amorphous In-Ga-Zn-O (In:Ga:Zn = 1:1:2), O atom (neighbours Ga at 1.81 Å (which has 3 O), Zn at 1.94 Å (4 O), Zn at 1.96 Å (4 O); 3.23 Å from the defect) at an O vacancy (charge +1; the missing O was bonded to 1 In, 1 Ga and 2 Zn; nearest metals Ga at 1.9 Å, Zn at 1.9 Å, In at 2.1 Å, Zn at 2.4 Å and In at 3.3 Å) / LAK on r2SCAN geometries (remark: not checked against measurements; a learned potential made the glass; it may ionize in a larger cell; this form is never the stable one in HSE06) / isotropic ¹⁷O hyperfine constant a_iso: -27.8 MHz / ¹⁷O hyperfine tensor eigenvalue closest to zero: -15.2 MHz / ¹⁷O hyperfine coupling Ayy (intermediate-magnitude principal value): -15.7 MHz / ¹⁷O HFC tensor principal value of greatest magnitude: -52.5 MHz
amorphous In-Ga-Zn-O (In:Ga:Zn = 1:3:6), O atom (neighbours Ga at 1.86 Å (which has 3 O), Zn at 2.01 Å (5 O), Zn at 2.05 Å (4 O), Zn at 2.20 Å (4 O); 1.71 Å from the defect) at an O vacancy holding one H (charge 0; as H on metal; the missing O was bonded to 1 Ga and 3 Zn; nearest metals Zn at 1.5 Å, Ga at 2.1 Å, Zn at 2.6 Å, Zn at 3.1 Å and Ga at 3.2 Å) / HSE06 on r2SCAN geometries (remark: not checked against measurements; a learned potential made the glass; this form is never the stable one in HSE06) / isotropic ¹⁷O hyperfine constant a_iso: -31.2 MHz / ¹⁷O hyperfine tensor eigenvalue closest to zero: -14.6 MHz / ¹⁷O hyperfine coupling Ayy (intermediate-magnitude principal value): -14.9 MHz / ¹⁷O HFC tensor principal value of greatest magnitude: -64.3 MHz
amorphous InGaZnO4 of low density (5.53 g/cm³), O atom (neighbours In at 2.06 Å (which has 5 O), In at 2.08 Å (5 O), In at 2.11 Å (5 O); 2.65 Å from the defect) at interstitial H (charge 0; as H on metal; nearest metals In at 2.1 Å, In at 2.7 Å, In at 2.8 Å, Zn at 3.0 Å and In at 3.4 Å) / HSE06 on r2SCAN geometries (remark: a learned potential made the glass; this form is never the stable one in HSE06) / isotropic ¹⁷O hyperfine constant a_iso: -2.9 MHz / ¹⁷O hyperfine tensor eigenvalue closest to zero: 1.4 MHz / ¹⁷O hyperfine coupling Ayy (intermediate-magnitude principal value): 1.4 MHz / ¹⁷O HFC tensor principal value of greatest magnitude: -11.5 MHz
amorphous In-Ga-Zn-O (In:Ga:Zn = 1:3:2), O atom (neighbours Ga at 1.89 Å (which has 4 O), Ga at 1.94 Å (4 O), In at 2.18 Å (5 O), Zn at 2.28 Å (4 O); 2.11 Å from the defect) at an O vacancy (charge +1; the missing O was bonded to 1 In, 1 Ga and 1 Zn; nearest metals Zn at 1.7 Å, Ga at 1.9 Å, In at 2.6 Å, Ga at 3.0 Å and Ga at 3.0 Å) / HSE06 on r2SCAN geometries (remark: not checked against measurements; a learned potential made the glass; this form is never the stable one in HSE06) / isotropic ¹⁷O hyperfine constant a_iso: -75.6 MHz / ¹⁷O hyperfine tensor eigenvalue closest to zero: -67.8 MHz / ¹⁷O hyperfine coupling Ayy (intermediate-magnitude principal value): -68.1 MHz / ¹⁷O HFC tensor principal value of greatest magnitude: -90.9 MHz